{"compound": "CuAuO2", "space_group": "C2/m", "method": "r²SCAN", "remark": "metallic, and in good metals electrons carry most of the heat", "bulk over shear modulus": 2.35, "longitudinal sound speed [km/s]": 3.55, "transverse sound speed [km/s]": 1.85, "mean sound speed [km/s]": 2.07, "Debye temperature [K]": 264, "minimum lattice thermal conductivity [W/(m K)]": 0.74}
{"compound": "RbSnBrF2", "space_group": "P21/m", "method": "r2SCAN+rVV10", "electron mass (along a) [m_e]": 0.62, "electron mass (along b) [m_e]": 1.5, "electron mass (normal to the ab plane) [m_e]": 41}
{"compound": "CsCuCdF6", "space_group": "Imma", "method": "r2SCAN shifted to the HSE06 gap", "onset of direct absorption at 1 per μm [eV]": 3.36, "calculated onset above band gap [eV]": 0.26, "onset of direct absorption at 10 per μm [eV]": 3.68, "direct absorption at 589 nm [per μm]": 0.00, "efficiency of an ideal solar cell 0.5 μm thick by direct absorption [%]": 2.0}
{"compound": "C16H40Br6Mg4O5", "space_group": "I-4", "method": "HSE", "calculated least direct gap [eV]": 6.48, "calculated band gap with spin-orbit coupling [eV]": 6.44}
{"compound": "Y2Rh3CuGe4", "space_group": "P-4m2", "method": "r²SCAN", "width of hyperbolic range [eV]": 0.00, "mean interband ε2 from 800 to 2500 nm": 42}
{"compound": "Cs3LaF6", "space_group": "C2/m", "method": "r²SCAN", "electron effective mass [m_e]": 0.52}
{"compound": "MnC4H4O4·4H2O", "space_group": "P-1", "method": "r2SCAN+U+rVV10", "nearest neighbours (H–O) [Å]": 0.98, "nearest neighbours (H–C) [Å]": 1.09, "nearest neighbours (C–O) [Å]": 1.25, "nearest neighbours (Mn–O) [Å]": 2.13}
{"compound": "Sr2YbSbBr3", "space_group": "P4/mmm", "method": "r2SCAN+rVV10", "electron density of states mass [m_e]": 0.94, "effective density of conduction states at 300 K [per cm³]": 2.3e+19, "distance to the next conduction band [eV]": 0.00, "hole mass [m_e]": 28, "hole density of states mass [m_e]": 21, "effective density of valence states at 300 K [per cm³]": 2.3e+21}
{"compound": "BiScIn2S6", "space_group": "P21/m", "method": "r2SCAN+rVV10", "electrons per atom (filled shells, Bi 6s)": 1.9, "band centre from the valence band top (filled shells, Bi 6s) [eV]": -9.86, "electrons per atom (filled shells, Bi 6p)": 2.1, "electrons per atom (filled shells, Sc 3d)": 1.6, "electrons per atom (filled shells, In 5s)": 0.9, "band centre from the valence band top (filled shells, In 5s) [eV]": -6.01}
{"compound": "Pd3AgAu12", "space_group": "P4/mmm", "method": "r²SCAN", "mean Bader basin volume (Pd) [Å³]": 15.3, "mean Bader basin volume (Ag) [Å³]": 15.1, "mean Bader basin volume (Au) [Å³]": 17.5}
{"compound": "WCo8", "space_group": "I4/mmm", "method": "r²SCAN", "unscreened plasma energy of free electrons [eV]": 4.22, "least unscreened plasma energy over polarisations [eV]": 3.69, "lowest plasmon [eV]": 12.92, "plasmonic quality −ε1/ε2 at 633 nm": 0.06, "sunlight absorbed by an opaque piece [%]": 35, "daylight through a 10 nm film [%]": 15}
{"compound": "Sr2Ni3Si2", "space_group": "Pmma", "method": "r²SCAN", "states at the Fermi level [per eV per atom]": 0.62}